First-principles data

Compound; System; Functional; Remark; Reaction energy from the separated reactants to the adsorbed products [eV]
amorphous HfO₂ with 6.7 OH/nm²; "reaction [C6H5O3P]H* + Hf(NMe2)4 → [C6H5O3P]Hf(NMe2)3* + HNMe2 (Hf(NMe2)4 = tetrakis(dimethylamido)hafnium) at a full inhibitor layer of phenylphosphonic acid (bound by PhPO3H2 + OH* → PC6H5O3* + H* + H2O; 3.3 per nm²), 1.19 nm² cell"; optB88-vdW//r2SCAN+rVV10; "not checked against measurements; one patch of a glass that a learned potential made"; -0.93